First-principles data

When an In atom (neighbours O at 2.09, 2.12, 2.14 and 2.19 Å; H at 2.35 Å; nearest metal Zn at 3.11 Å; 2.16 Å from the defect) at an O vacancy holding one H (charge 0; as H on metal; the missing O was bonded to 2 In and 1 Zn; nearest metals In at 2.1 Å, In at 2.2 Å, Zn at 2.8 Å, In at 3.5 Å and Zn at 3.7 Å) in a-InZnO (In:Zn = 2:1) is calculated with LAK on r²SCAN geometries (remark: a learned potential made the glass; it may ionize in a larger cell; this form is never the stable one in HSE06), the N<sub>s</sub>↑ − N<sub>s</sub>↓ in the atom's PAW sphere is 0.004 electrons, the l = 1 projected spin population in the atom's PAW augmentation sphere is 0.002 electrons and the l = 2 spin population in the atom's PAW augmentation sphere is 0.002 electrons.
We ran r2SCAN on an In atom (neighbours O at 2.11, 2.20, 2.22, 2.25, 2.28 and 2.29 Å; nearest metal Ga at 3.28 Å; 6.25 Å from the defect) at an O vacancy with one H 4.3 Å away (charge 0; as H on metal; the missing O was bonded to 3 Ga; the metals nearest to the vacant site are Ga at 1.7 Å, Zn at 2.0 Å, In at 2.1 Å, Ga at 3.1 Å and Zn at 3.4 Å) in amorphous 1:4:1 indium-gallium-zinc oxide (remark: a learned potential made the glass; this form is never the stable one in HSE06) and found that its N<sub>s</sub>↑ − N<sub>s</sub>↓ in the atom's PAW sphere is 0.001 electrons, its l = 1 projected spin population in the atom's PAW augmentation sphere is 0.000 electrons and its l = 2 spin population in the atom's PAW augmentation sphere is 0.000 electrons.
When an O atom (neighbours Ga at 1.91 Å (which has 4 O), Zn at 1.92 Å (2 O), Zn at 2.12 Å (4 O), In at 2.27 Å (6 O); 3.37 Å from the defect) at an O vacancy holding one H (charge 0; as H on metal; the missing O was bonded to 1 In and 2 Zn; nearest metals Zn at 1.5 Å, Zn at 2.2 Å, In at 2.3 Å, Ga at 3.0 Å and Zn at 3.4 Å) in underdense amorphous InGaZnO<sub>4</sub> of density 5.53 g/cm³ is calculated with HSE06 on r²SCAN geometries (remark: a learned potential made the glass; it may ionize in a larger cell; this form is never the stable one in HSE06), the N<sub>s</sub>↑ − N<sub>s</sub>↓ in the atom's PAW sphere is 0.006 electrons and the l = 1 projected spin population in the atom's PAW augmentation sphere is 0.031 electrons.
When an O atom (neighbours In at 2.05 Å (which has 3 O), In at 2.08 Å (5 O), In at 2.12 Å (5 O); 2.66 Å from the defect) at an O vacancy holding one H (charge 0; as H on metal; the missing O was bonded to 3 In and 1 Ga; nearest metals Ga at 1.8 Å, In at 2.3 Å, In at 2.5 Å, In at 2.8 Å and In at 3.5 Å) in amorphous In-Ga-Zn oxide (In:Ga:Zn = 10:1:1) is calculated with r2SCAN (remark: a learned potential made the glass; it may ionize in a larger cell; this form is never the stable one in HSE06), the N<sub>s</sub>↑ − N<sub>s</sub>↓ in the atom's PAW sphere is 0.007 electrons and the l = 1 projected spin population in the atom's PAW augmentation sphere is 0.071 electrons.